Formula  Symmetry  Case  Theory  Remark  Result
orthorhombic MoN  #62  Ru$_\text{i}$ defect  DFT (r2SCAN)  not checked against measurements; the perfect host can distort, which makes this less sure  Ru defect formation energy (reference: elemental bulk Ru) 7.36 eV
hexagonal NNb  #187  silicon diffusing by the vacancy mechanism, on Nb's site, paired with a vacancy of Nb, rich limits set by the pure elements or spontaneous vacancies, ignoring other compounds  PBEsol on r²SCAN geometries  the same calculation in r2SCAN missed its lab check; diffusion in real samples may be far faster  Nb-rich activation energy for diffusion via equilibrium vacancies 5.88 eV; N-rich activation energy for diffusion via equilibrium vacancies 3.21 eV
As in place of one Cu atom 1.8 Å below the Cu(100) surface  -  -  r²SCAN+rVV10 on rescaled rev-vdW-DF2 geometries  the same calculation in rev-vdW-DF2 missed its lab check on pure metals  energy change on replacing one copper atom with arsenic drawn from gaseous AsH$_{3}$ less 3/2 H$_{2}$, the removed atom going to solid copper -0.23 eV; segregation energy ΔE$_{seg}$ referenced to a like site 5.4 Å beneath the surface (negative values favour this site) 0.20 eV
amorphous Al$_{2}$O$_{3}$ surface with an OH density of 7.2 nm⁻²  -  reaction C3H9OSi* + H2O → C3H10OSi + OH* at a full inhibitor layer of (dimethylamino)trimethylsilane (bound by SiMe3(NMe2) + H* → SiC3H9* + C2H7N; 2.7 per nm²), 1.11 nm² cell, gas at 10 Pa  transition-state theory on HSE06-D3(BJ)//r²SCAN+rVV10  r2SCAN+rVV10 missed its lab check on layers' densities and losses; one patch of a glass that a learned potential made; other bonds change too; the slab has a lower form  Arrhenius activation energy for desorption of the gaseous product at 250 °C 0.80 eV; lg(k$_{des}$/s⁻¹) for gaseous product desorption, T = 250 °C 10.5
wurtzite AlN with 16.7% Lu on the cation sublattice  -  (0001) film at -1% biaxial strain, one quasi-random Al40Lu8N48 cell  r²SCAN+rVV10  -  average Bader charge per Al atom 2.49 e; average Bader charge per Lu atom 1.93 e; average Bader charge per N atom -2.40 e
amorphous SiO$_{2}$ surface with an OH density of 4.1 nm⁻²  -  reaction [C2H3O2]* + RuCp2 → C5H5* + [C2H3O2]Ru(C5H5) (RuCp2 = bis(cyclopentadienyl)ruthenium) at a full inhibitor layer of acetic acid (bound by AcOH + OH* → C2H3O2* + H2O; 3.4 per nm²), 1.45 nm² cell, gas at 10 Pa  transition-state theory on HSE06-D3(BJ)//r²SCAN+rVV10  not checked against measurements; from a constrained structure, not a true saddle; one patch of a glass that a learned potential made; the separated products may be too high; the slab has a lower form; with estimated vibrations  log10 of the net turnover frequency in s⁻¹ at 150 °C, neglecting competing reactions -42.8; log10 of the net turnover frequency in s⁻¹ at 250 °C, neglecting competing reactions -34.8; log10 of the net turnover frequency in s⁻¹ at 350 °C, neglecting competing reactions -29.3
Al-terminated θ-CuAl2(110) with one adsorbed Al atom per cell  -  cut with its top layer 1.35 Å above the next (Al) layer, termination variant 1, 163 Å² surface cell  r²SCAN + Boltzmann transport  this method missed its lab check on pure metals  1 - p (0 for a specular surface) 0.481; direction-averaged (ρ − ρ$_{bulk}$)·d per surface of a thick film 6.29 μΩ cm nm; (ρ$_{film}$ − ρ$_{0}$)·t/2 for a thick film with two identical surfaces, j ∥ [001] 5.40 μΩ cm nm; (ρ$_{film}$ − ρ$_{0}$)·t/2 for a thick film with two identical surfaces, j ∥ [1$\bar{1}$0] 7.19 μΩ cm nm; diffuse electron scattering cross section per defect 15.4 Å²; increase in ρt over the clean surface, normalized to 1 defect per nm² 2.01 μΩ cm nm
gaseous H2O  -  name: water  ωB97X-D3(BJ)  -  Hirshfeld charge on O -0.34 e; Hirshfeld charge per H atom 0.17 e
N_O in amorphous In-Ga-Zn-O (In:Ga:Zn = 10:1:1)  -  Fermi level at the conduction band minimum, against ½N2 and ½O2  DD-PBE0  a learned potential made the glass; not checked against measurements, and a related check on crystals missed; a single hole may be bound too weakly  formation energy standard deviation among defect sites, charge 0 0.22 eV
hexagonal BN  #186  1/3[$\bar{1}$$\bar{1}$23](11$\bar{2}$2) slip, between atomic planes 0.82 Å apart  DFT (r2SCAN)  not checked against measurements  unstable SFE with both in-plane and out-of-plane relaxation 6494 mJ/m²; fractional slip displacement at the energy maximum, with lateral as well as normal relaxation 0.72
GaN(0001) with OH on three of every four top Ga atoms and H$_{2}$O on the fourth, with adsorbed CF$_{2}$  -  coverage 0.95 per nm², reacted: CHF2 (with H from the surface, on O)  HSE06-D3//r²SCAN+rVV10  not checked against measurements; the slab has an unscreened polarization field; the surface is metastable, as it has a lower form; other products may be lower  adsorption energy of the reacted state relative to the gas-phase molecule (negative if exothermic) -3.00 eV
the aqueous reaction H2SO4 + Si(OH)3(OSiH3) → Si(OH)3(OS(O)2(OH)) + SiH3(OH)  -  undissociated molecules at 1 mol/L in pure water, no explicit solvent  PBE0-D3(BJ)/SMD//B3LYP-D4  checked against only a few measurements  reaction free energy at 25 °C 19.3 kJ/mol
reactant complex of the gas-phase oxidative addition Ir(EtCp) + H2O → IrH(EtCp)(OH)  -  triplet  r²SCAN-D4//ωB97X-D3(BJ)  not checked against measurements; strong spin-orbit coupling is left out  relative enthalpy ΔH at 298 K (isolated reactants taken as zero) -89.2 kJ/mol
heavily molybdenum-doped ZnO (P63mc, 2.78% of the zinc replaced, 1.2×10²¹ dopant atoms/cm³)  -  periodic array of neutral dopants, at the undoped r2SCAN lattice, site symmetry 3m, no spin-orbit coupling  HSE06 on r²SCAN geometries  this method missed its lab check  increase in the optical gap ΔE$_{g}$,opt (undoped host, rigid bands, equal electron density) 1.887 eV; optical effective mass of the undoped host in the rigid-band approximation at the same electron concentration 0.533 m0; ħω_p (unscreened, undoped host in the RBA, equal electron density) 2.47 eV
ZrO2  Pca21  W on Zr's site  DFT (r2SCAN)  -  nearest-neighbour W–O distance, charge state -4 2.04 Å; tungsten displacement from the lattice site in the -4 charge state 0.84 Å
the gas-phase reaction BiMe2(NEt2) → BiMe2 + NEt2  -  -  CCSD(T)//PBE0-D3(BJ)  not checked against measurements  DH_298 (bond dissociation enthalpy) 183.4 kJ/mol